| crystal | symmetry | case | functional | remark | result |
|---|---|---|---|---|---|
| amorphous Ga_1Sn_2Zn_4O_x | - | - | hybrid DFT (HSE06) | a learned potential made the glass; not checked against measurements | share of the highest filled state on Ga 1 %; share of the highest filled state on Sn 1 %; share of the highest filled state on Zn 16 %; share of the highest filled state on O 83 % |
| pristine α-Al$_{2}$O$_{3}$(1$\bar{1}$02) | - | ordered monolayer of C6H6O (R-OH → RO* + H*, R = phenyl, H* on a surface anion), packing density 2.74 molecules/nm², 2 per supercell | rev-vdW-DF2 | not checked against measurements | reaction energy per molecule (from the uncoated surface and the gas, negative if favourable) -2.14 eV; reaction energy per area (from the uncoated surface and the gas, negative if favourable) -5.9 eV/nm² |
| silicon-rich hydrogenated amorphous silicon nitride (SiN:H) with 13% H (modelled as Si52N56H16) | - | reaction Si-Si + HCl → Si-Cl + H-Si of one molecule with one Si-Si bond, at one 2.41 Å bond picked as typical, with the attacked Si bonded to 1 H, 2 N and 1 Si, and the leaving Si to 3 N and 1 Si at angles of 107°, 110° and 111° to the bond, at the transition state | r2SCAN+rVV10 | the glass is a bond-switching model; other bonds change too | Bader charge of the attacked Si 2.56 e; Bader charge of the leaving Si 2.69 e; Bader charge of the molecule's Cl -0.52 e; Bader charge of the transferred H -0.33 e |
| carborundum (SiC) | P6$_{3}$mc | primary C recoil, 4H structure, 0 K, supercell of 192 atoms, struck atom 4-fold coordinated by Si on one of the symmetry-distinct sites, initial velocity ≈3° from [000$\bar{1}$] and 3° from the line to a bonded atom, aimed 0.1 Å wide of the Si atom 1.9 Å down the path | r2SCAN molecular dynamics | not checked against measurements; from the kinematics of one head-on collision with a free atom | minimum Xe ion energy to give the threshold recoil (for any lasting damage) 303 eV; minimum electron energy to give the threshold recoil (for any lasting damage) 373 keV |
| zincblende gallium monoarsenide | F$\bar{4}$3m | complex of a Ga antisite on the As site and a Ga antisite on the As site, charge 0, spin 1, about Cs symmetry, nucleus: Ga with 4 As at 2.45 to 2.47 Å, 6.13 Å from the atom with the most spin | hybrid DFT (HSE06) | the ground state is unsure; the isotropic part lacks core polarization | isotropic ⁶⁹Ga hyperfine coupling a 26.3 MHz; axial ⁶⁹Ga hyperfine coupling b (A∥ = a + 2b) 6.45 MHz |
| amorphous SiO$_{2}$ slab terminated with OH at an areal density of 4.1 nm⁻² | - | etch step (*O)3SiF + CF4(g) → (*O)2SiF2 + *OCF3 (CF4 breaking the Si-O back bond), Si site with initial bond lengths Si-F 1.58 Å and Si-O 1.60, 1.61, 1.63 Å, breaking the 1.63 Å bond, 1.45 nm² cell | transition-state theory on HSE06-D3(BJ)//r2SCAN+rVV10 | r2SCAN+rVV10 missed its lab check on barriers; one patch of a glass that a learned potential made; one site of one small amorphous model; the reference surface relaxed to a lower form; the surface is metastable, as it has a lower form | log10 of the rate of crossing the barrier in s⁻¹ (from the gas at 1 Torr, per free site, 25 °C) -50.2; log10 of the rate of crossing the barrier in s⁻¹ (from the gas at 1 Torr, per free site, 250 °C) -27.7; log10 of the rate of crossing the barrier in s⁻¹ (from the gas at 1 Torr, per free site, 600 °C) -15.5; log10 of the rate constant of crossing the barrier in s⁻¹ (from the adsorbed state, 25 °C) -43.7; log10 of the rate constant of crossing the barrier in s⁻¹ (from the adsorbed state, 250 °C) -19.8; log10 of the rate constant of crossing the barrier in s⁻¹ (from the adsorbed state, 600 °C) -7.1 |
| HCOOH* dissociation into HCO* and OH* on F-precovered Ir(211) (12.8 F/nm²) | - | surface cell area 1.09 nm² | r2SCAN+rVV10//rev-vdW-DF2 | the same calculation in rev-vdW-DF2 missed its lab check on clean surfaces' barriers; the layer rearranges into a higher form than its reference, and a lower one may exist; the barrier may be too high, as the path starts above the reactants' lowest state | reverse activation barrier from the separately adsorbed products 0.97 eV |
| charge-compensated La-doped HfO$_{2}$, space group Pbcn (No. 60), 6.25% cation-site doping, 1.56% of O sites vacant | - | epitaxial constraint: polar phase (111), biaxial strain +3%, orientation of lowest energy for this phase, 1 SQS, Hf$_{30}$La$_{2}$O$_{63}$ | DFT (r2SCAN) | not checked against measurements | shortest edge of the pseudocubic cell 5.072 Å; middle edge of the pseudocubic cell 5.255 Å; longest edge of the pseudocubic cell 5.578 Å |
| iridium monosilicide (IrSi) | Pnma | MnP-type, b < a < c, (101)[010] shear, all other stress components relaxed | DFT (r2SCAN) | past the first instability in r2SCAN | volume change (at 17.5% shear strain) 2.5 %; volume change (at 21% shear strain) 3.7 % |
| amorphous indium-zinc oxide (1:3 In:Zn) | - | O atom (bonded to 1 In and 3 Zn at 1.93 to 2.18 Å), defect-free quenched configuration #7 | LAK on r2SCAN geometries | such values missed their lab check; a learned potential made the glass | quadrupole coupling C_Q of ¹⁷O -1.38 MHz |
| amorphous In-Zn oxide (In:Zn = 1:2) | - | O atom (bonded to 1 In and 3 Zn; to 1 In and 2 Zn without the defect; 3.52 Å from the defect) at an O vacancy (charge +2; the missing O was bonded to 2 In and 2 Zn; nearest metals In at 2.4 Å, In at 2.4 Å, Zn at 2.5 Å, Zn at 2.5 Å and Zn at 2.8 Å) | DFT (r2SCAN) | such values missed their lab check; a learned potential made the glass; includes a lasting rearrangement of the glass | quadrupole coupling C_Q of ¹⁷O 4.01 MHz; field-gradient asymmetry η 0.30 |
| dissociation of adsorbed MoOCl$_{4}$ into adsorbed MoOCl$_{3}$ and Cl on Al-precovered Mo(110) (14.3 Al atoms per nm²) | - | surface cell area 1.12 nm² | harmonic transition-state theory on RPBE//rev-vdW-DF2 | may be too fast, as any rise to the separated fragments isn't counted | log10 of the reaction probability per collision from the gas (300 °C) 0.0 |
| bare Cu(110) surface | - | ordered monolayer of the phosphonic acid C4H11O3P (R-PO(OH)2 → RPO3H* + ½ H2, R = butyl), packing density 4.46 molecules/nm², 2 per supercell | optB88-vdW on rev-vdW-DF2 geometries | this kind of calculation missed its lab check; such changes were mostly too negative; noisy by about 0.05 eV; a thicker slab binds a little more weakly | change in work function on coating -0.48 eV |
| hydroxylated m-HfO$_{2}$($\bar{1}$11) surface (OH coverage: 2.3 nm⁻² terminal, 2.3 nm⁻² bridging) | - | band of the antisymmetric Hf-O stretch of O bonded to two Hf and Ru (mixed with the antisymmetric Hf-O stretch of O bonded to three Hf and Ru; Ru-C stretch of CH bonded to two C and Ru; one mode per cell) at the reacting site after the step O-H* + RuCp2 → O-Ru(C5H5)* + CpH, cell area 1.3 nm² | DFT (PBEsol) | the product may have lower forms | mean length of the stretching bonds 2.062 Å |
| chlorinated rutile TiO2(110), with 2.6 terminal Cl and 2.6 bridging Cl per nm² | - | O atom (bonded to Ru, and to Ti of the surface; one of 2 alike) of intact adsorbed RuO4, surface concentration Γ = 0.87 nm⁻² | r2SCAN on r2SCAN+rVV10 geometries | - | Bader charge of O (ground state) -0.67 e; range of the initial-state O 1s shifts over the like atoms (highest less lowest) 0.07 eV |
| gaseous Co(CO)2(NO)(NCMe) | - | name: (acetonitrile)dicarbonyl(nitrosyl)cobalt | G0W0@ωB97X-D3(BJ)//ωB97X-D3(BJ) | not checked against measurements; spin-contaminated | binding energy of occupied level 1 (counted from the highest, with levels of like energy grouped) 7.2 eV; binding energy of occupied level 2 (counted from the highest, with levels of like energy grouped) 7.3 eV; binding energy of occupied level 3 (counted from the highest, with levels of like energy grouped) 7.3 eV; binding energy of occupied level 4 (counted from the highest, with levels of like energy grouped) 8.0 eV; binding energy of occupied level 5 (counted from the highest, with levels of like energy grouped) 8.3 eV; binding energy of occupied level 6 (counted from the highest, with levels of like energy grouped) 9.1 eV |
| dimer-reconstructed (100) face of Si$_{0.5}$Ge$_{0.5}$ with OH bound to each dimer's silicon atom and H to its germanium partner, alternating sides along the row | - | etch step (*Ge)(*GeH)(*Si)Si(OH) + HCl(g) → (*Ge)(*Si)SiCl(OH) + *GeH2 (HCl breaking the Si-Ge dimer bond), reactant geometry at Si: r(Si–O) = 1.66, r(Si–Si) = 2.36, r(Si–Ge) = 2.40 and 2.46 Å, scissile bond 2.46 Å, A$_{cell}$ = 1.22 nm² | r2SCAN+rVV10 | its k-points omit Γ, so the gap may be too wide; one random arrangement of the alloy | highest occupied level of the slab (before the step, relative to vacuum) -4.73 eV; lowest unoccupied level of the slab (before the step, relative to vacuum) -3.24 eV; highest occupied level of the slab (after the step, with any gaseous product gone, relative to vacuum) -4.83 eV; lowest unoccupied level of the slab (after the step, with any gaseous product gone, relative to vacuum) -3.27 eV |
| LaCl$_{3}$(10$\bar{1}$0) surface | - | reaction La(Me2amd)2* + Cl* + H(Me2amd)(g) → La(Me2amd)3* + HCl(g) (Me2amd = N,N'-dimethylacetamidinate) at a top La atom (originally bonded to 8 Cl), 1.96 nm² surface cell | ωB97M-V//r2SCAN+rVV10 | not checked against measurements; a state may be metastable | reaction energy of the ligand's uptake 1.34 eV |
| wurtzite gallium mononitride | P6$_{3}$mc | complex of substitutional As on the N site and a Be interstitial defect, charge +2, atom: Ga with 3 N at 1.89 to 2.02 Å, 1 As at 2.26 Å and 1 Be at 2.58 Å, 2.3 Å from the defect | DFT (r2SCAN) | - | Bader charge of Ga (ground state) 1.39 e; change in the Bader charge of Ga (from the perfect crystal) -0.22 e |
| amorphous gallium-zinc oxide (1:2 Ga:Zn) | - | Zn atom (neighbours O at 1.94, 2.03, 2.04 and 2.47 Å; H at 1.60 Å; nearest metal Zn at 2.92 Å; 1.6 Å from the defect) at interstitial H (charge -1; as H on metal; nearest metals Zn at 1.6 Å, Zn at 2.0 Å, Zn at 2.4 Å, Ga at 2.5 Å and Ga at 2.9 Å) | LAK ΔSCF on r2SCAN geometries | not checked against measurements; a learned potential made the glass; usually not the lowest form at this charge; includes a lasting rearrangement of the glass; without the cell's charged background, about 0.2 eV higher per unit of positive charge | core-level Zn 2p binding-energy shift (relative to its element's mean in the defect-free film) -0.12 eV |
| amorphous indium-zinc oxide (1:1 In:Zn) | - | O atom (bonded to 4 In; 3.99 Å from the defect) at interstitial H (charge +1; as a hydroxyl; nearest metals Zn at 2.2 Å, In at 2.6 Å, In at 2.7 Å, In at 2.7 Å and In at 2.9 Å) | DFT (r2SCAN) | such values missed their lab check; a learned potential made the glass | quadrupole coupling C_Q of ¹⁷O 2.94 MHz; field-gradient asymmetry η 0.84 |
| SiO$_{2}$/Si$_{0.75}$Ge$_{0.25}$(001) stack with the Si$_{0.75}$Ge$_{0.25}$ coherently strained to silicon | - | O atom (bonded to 2 Si at 1.63 to 1.66 Å with an angle of 130°; 3.4 Å from the defect's centre; 0.8 Å into the amorphous SiO2 from the interface) at a Si dangling bond (backed by three Si) (charge 0; spin moment 1 μB; 0.8 Å into the Si0.75Ge0.25 from the interface) in a stack | HSE06 ΔSCF | atoms' shifts narrowly missed their lab check; one small model of the interface; the alloy is an ordered stand-in; the mean of any spin-split line | core-level O 1s binding-energy shift (relative to the mean line inside the amorphous SiO2 without the defect) -1.12 eV |
| amorphous Al2O3 on amorphous InGa3Zn2O8 | - | added O atom (bonded to 3 Al at 1.80 to 1.91 Å; 2.8 Å into the amorphous Al2O3 from the interface) at interstitial O (charge -2; 2.8 Å into the amorphous Al2O3 from the interface) in a stack | HSE06 ΔSCF | atoms' shifts narrowly missed their lab check; one small model of the interface; includes a wider rearrangement of the stack | core-level O 1s binding-energy shift (relative to the mean line inside the amorphous Al2O3 without the defect) -2.46 eV |
| single C atom on free-standing 1L h-BN with a four-atom vacancy of one N plus its three first neighbours | - | - | HSE06-D3(BJ) on r2SCAN+rVV10 geometries | barely checked against measurements | binding energy (at its deepest site, against the free atom, positive if bound) 10.27 eV; energy relative to an adatom on the pristine sheet (at its deepest site) -9.26 eV |